DFT results

In2Au4AgBa in No. 166 by r2SCAN -> imaginary part of the dielectric constant due to interband transitions at 0.5 eV 42, imaginary part of the dielectric constant due to interband transitions at 0.75 eV 25, imaginary part of the dielectric constant due to interband transitions at 1 eV 24, imaginary part of the dielectric constant due to interband transitions at 1.25 eV 30, imaginary part of the dielectric constant due to interband transitions at 1.5 eV 24, imaginary part of the dielectric constant due to interband transitions at 2 eV 24
YPbCsO3 in No. 11 by HSE06 -> calculated minimum vertical gap between the valence and conduction bands 3.73 eV, calculated electronic band gap Eg with SOC included 3.64 eV, calculated minimum direct band gap with spin-orbit coupling 3.64 eV
C5H7N3O4 in No. 2 by r2SCAN+rVV10 -> n(C 2p) per atom summed over filled states 2.6, centre of gravity of the occupied C 2p states with respect to the top of the valence band -4.17 eV, n(H 1s) per atom summed over filled states 0.6, centre of gravity of the occupied H 1s states with respect to the top of the valence band -5.21 eV, n(O 2p) per atom summed over filled states 4.5, centre of gravity of the occupied O 2p states with respect to the top of the valence band -2.79 eV
Co2P2O7 in P21/c by r2SCAN+U -> average spin moment per Co atom including induced moments 3 μB
InIr2Sr8 in No. 12 by r2SCAN -> V/N 36.4 A^3/atom
PaAcPb2S6 in No. 146 by r2SCAN + SOC -> spin splitting of the valence band 5 meV, valence-band spin-splitting strength αv 0.13 eV Å, spin-splitting energy ΔE (CB) 85 meV
AgPtPd6 in No. 225 by r2SCAN -> C_abs/V of a small sphere in water (400–700 nm) 17 μm²/μm³, C_abs/V of a small sphere in water (700–1350 nm) 2.8 μm²/μm³
Cu2LiNaO4 in No. 8 by HSE06 -> calculated energy band gap 2.06 eV